First-principles data

PBEsol+D3(BJ) predicts that rhombohedral ZnAlAsSe [R3m] has a formation energy from the elements of -0.5 eV per atom.